DFT results

Li$_2$CsCl$_2$I (space group P2$_1$/m) / r2SCAN meta-GGA / formation energy -1.96 eV atom⁻¹
ZnInTlMgF$_6$ (space group F$\bar{4}$3m) / HSE06 hybrid DFT / formation energy -2.51 eV atom⁻¹
Tl$_2$ZnSe$_4$ (space group I$\bar{4}$2m) / PET-MAD-S 1.6 (machine-learned potential) / formation energy -0.44 eV atom⁻¹
SrCu2SiS4 (space group I-42m) / DFT (PBEsol) / formation energy -0.93 eV atom⁻¹